First-principles data

trigonal lithium hexafluorozirconate, (10-11)-oriented surface, 12.6 Å thick; r2SCAN+rVV10; surface energy σ 0.59 J/m²